BaTiO$_3$ perovskite ((110) film, 0% epitaxial strain, R3m structure, pseudocubic cell with a ≤ b) was studied in DFT-PBEsol (remark: the same calculation in r2SCAN+rVV10 missed its lab check; the cell is polar, so this may be a frozen ferroelectric's response; r2SCAN+rVV10 missed a lab check of how strain shifts anatase's soft mode), where its relative contribution of the soft mode to the lattice dielectric constant along a equals 0.29 and its ratio of the soft-mode dielectric strength to the ionic permittivity along b equals 0.29.